{"compound": "tetragonal CoZr2", "space_group": "I4/mcm", "method": "GGA-PBEsol", "lowest optical phonon at the zone centre (negative if imaginary) [cm⁻¹]": 72.84}
{"compound": "rhombohedral ordered Cd0.2Zn0.8Se0.4Te0.6", "space_group": "R3m", "method": "GGA-PBEsol", "lowest optical phonon at the zone centre (negative if imaginary) [cm⁻¹]": 26.92}
{"compound": "tetragonal ordered Mg0.2Cd0.8Te", "space_group": "I-4m2", "system": "-3% (001) biaxial strain", "method": "PET-OMat-S (machine-learned potential)", "lowest optical phonon at the zone centre (negative if imaginary) [cm⁻¹]": 27.88}
{"compound": "cubic SnOs2Ti", "space_group": "Fm-3m", "system": "cell parameters taken from TiOs2Ge", "method": "PET-MAD-S 1.6 (machine-learned potential)", "lowest optical phonon at the zone centre (negative if imaginary) [cm⁻¹]": 215.4}